The etch step (*Ge)2(*GeH)GeF + HF(g) → (*Ge)2GeF2 + *GeH2 (HF breaking the Ge-Ge dimer bond) on dimerized Ge(100)-(2×1) with one terminal Ge-H bond per dimer atom (simulation box with 1.28 nm² in-plane area) was studied in HSE06-D3(BJ)//r2SCAN+rVV10 with a ωB97M-V cluster correction (remark: not checked against measurements), where its energy of adsorption before reaction (negative = favourable) equals -0.49 eV.